Simulation summary

Compound  Symmetry  Functional  Remark  Highest optical phonon frequency at Γ [cm⁻¹]
LiPd2Cu9  P-3m1  hybrid DFT (HSE06)  without LO-TO splitting  371